With optB88-vdW//r2SCAN+rVV10, we obtain for the reaction WCl5 → WCl5* (between the inhibitors) at a full inhibitor layer of butanethiol (bound by BuSH → C4H9* + S* + ½ H2; 2.7 per nm²) on bare (110) face of tungsten (surface cell area 1.48 nm²) (remark: not checked against measurements; the adsorbed precursor is ionized, so this holds only at about one per cell; the inhibitors move aside, over an unknown barrier; the top may be a constrained point on the way into the layer) an activation energy from the adsorbed state of 0.33 eV. Calculations on the reaction H2(g) + Cl* → H* + HCl(g) (exchange with a surface group; the two bonds swap partners) at a surface Si atom on Cl-terminated Si(001)-(2×1) under −1.5% biaxial strain (2.29 nm² supercell) with RPBE//r2SCAN+rVV10 (remark: not checked against measurements) yield an activation barrier relative to the adsorbed state of 2.39 eV, a relative energy of the transition state (zero = separated reactants) of 2.41 eV and a reverse barrier height with respect to the products in their adsorbed state of 1.90 eV. Calculations on the reaction Hf(NMe2)4 → Hf(NMe2)3* + NMe2* (Hf(NMe2)4 = tetrakis(dimethylamido)hafnium) on amorphous WO3 with an OH density of 4.1 nm⁻², as a model of native W oxide (surface cell area 1.46 nm²) with optB88-vdW//r2SCAN+rVV10 (remark: r2SCAN+rVV10 missed its lab check on barriers; a lower path may exist; one patch of a glass that a learned potential made) yield an activation energy from the adsorbed state of 0.27 eV and a ΔETS (vs. separated reactants) of -1.77 eV. Calculations on the reaction O-H* + SiH3(NiPr2) → O-SiH2(NiPr2)* + H2 (first ligand exchange) on α-cristobalite SiO2(101) with 4.9 single silanols per nm² (1.63 nm² cell) with HSE06-D3(BJ)//r2SCAN+rVV10 with a ωB97M-V cluster correction (remark: r2SCAN+rVV10 missed its lab check on barriers) yield an energy barrier relative to the adsorbed reactants of 1.74 eV, a transition state energy ETS referenced to the non-interacting reactants of 0.86 eV, a back-reaction barrier from the surface-bound products of 2.47 eV and an overall barrier Eb (biggest climb from any state to a downstream state, up to and including desorption) of 1.74 eV. With HSE06-D3(BJ)//r2SCAN+rVV10, we obtain for the reaction C5H9O2* + H* → tBuCOOH at a full inhibitor layer of pivalic acid (bound by tBuCOOH + OH* → C5H9O2* + H2O; 3.6 per nm²) on non-crystalline Al2O3 with 7.2 surface OH groups per square nanometer (surface cell area 1.11 nm²) (remark: r2SCAN+rVV10 missed its lab check on layers' densities and losses; one patch of a glass that a learned potential made; the slab has a lower form) an activation barrier of 1.01 eV, a reaction energy with products adsorbed of 0.59 eV, an energy change of reaction, with the gaseous product released from the surface of 1.65 eV and a desorption energy of the gaseous by-product of 1.06 eV. With rev-vdW-DF2//r2SCAN+rVV10, we obtain for the reaction H* + H* → H2(g) (recombinative desorption) at the two atoms of one dimer (Si-H and Si-H) on otherwise bare Si(001)-2×1 with one As atom in the nearest like top site that isn't bonded to the site (2.36 nm² supercell) (remark: r2SCAN+rVV10 missed its lab check on barriers) an activation energy of 2.41 eV and a reverse barrier height with respect to the products in their adsorbed state of 0.61 eV. Calculations on the reaction SiCl2* → SiCl* + Cl* (decomposition of an adsorbed fragment; the group's Cl moves to a surface Si atom that is two bonds from its site) bridging the two atoms of one dimer (Si and Si) on otherwise clean Si0.5Ge0.5(001)-(2×1) coherently strained to Si (−2.0% strain) (2.36 nm² supercell) with rev-vdW-DF2//r2SCAN+rVV10 (remark: r2SCAN+rVV10 missed its lab check on barriers; one random arrangement of the alloy) yield an activation energy of 0.40 eV and a reverse reaction barrier of 0.54 eV. Calculations on the reaction Mo(NMe2)4 → Mo(NMe2)3* + NMe2* (with one of the surface's O pulled off it and onto the Mo; Mo(NMe2)4 = tetrakis(dimethylamido)molybdenum) on native oxide of molybdenum, modeled as amorphous MoO3 with 4.1 OH per nm² (surface cell area 1.46 nm²) with rev-vdW-DF2//r2SCAN+rVV10 (remark: r2SCAN+rVV10 missed its lab check on barriers; from a constrained structure, not a true saddle; its electronic state is in doubt; one patch of a glass that a learned potential made) yield an activation energy from the adsorbed state of 2.01 eV and a ΔETS (vs. separated reactants) of -1.15 eV. With r2SCAN+rVV10, we obtain for the reaction N-H* + Ru(acac)3 → N-Ru(acac)2* + Hacac (Ru(acac)3 = tris(acetylacetonato)ruthenium) at a full inhibitor layer of acetic acid (bound by AcOH + NH2* → C2H3O2* + NH3; 4.3 per nm²) on a-Si3N4 with 4.3 NH2/nm² and 4.3 NH/nm² (surface cell area 1.16 nm²) (remark: not checked against measurements; crowded by its periodic images; from a constrained structure, not a true saddle; its edge-sharing tetrahedra may be unusually reactive; one patch of a glass that a learned potential made; the slab has a lower form) an activation energy from the adsorbed state of 3.81 eV. Calculations on the reaction B2H6(g) → BH3* + BH3(g) (dissociative adsorption) at two bonded surface atoms (bare Ge and bare Ge) on otherwise H-terminated Ge(110) (1.36 nm² supercell) with HSE06-D3(BJ)//r2SCAN+rVV10 (remark: r2SCAN+rVV10 missed its lab check on barriers; the products lie above the transition state; the saddle covers only part of the step) yield an activation barrier relative to the adsorbed state of 0.51 eV, a relative energy of the transition state (zero = separated reactants) of 0.13 eV and a max(Ej − Ei) over all states i and later states j of the reaction path, including the desorbed state of 1.43 eV. Calculations on the reaction NH2* + H* → NH3(g) (recombinative desorption) at two neighbouring top atoms (Ga-NH2 and Ga-H) on otherwise hydrogen-passivated GaN(0001) with an in-plane strain of −3.0% (fractional H surface coverage 0.75, slab supercell with 0.99 nm² surface area per side) with r2SCAN+rVV10 (remark: this method missed its lab check on barriers; the surface rearranged as it relaxed) yield an activation energy of 1.76 eV, a reverse barrier height with respect to the products in their adsorbed state of 0.40 eV and a max(Ej − Ei) over all states i and later states j of the reaction path, including the desorbed state of 2.99 eV. With r2SCAN on r2SCAN+rVV10 geometries, we obtain for the reaction Si-O + H2O → Si-OH + H-O of one molecule with one Si-O bond in Si30C10O55H30 model of organosilicate glass (SiCOH) with a methyl-to-silicon ratio of 1:3 (reaction at the bond whose TS lies lowest of those examined) (remark: barely checked against measurements; the glass is a bond-switching model; probably about 0.2 eV too low, to judge by coupled cluster on molecules) a barrier height from the molecule's lowest-energy configuration adjacent to the bond of 0.97 eV.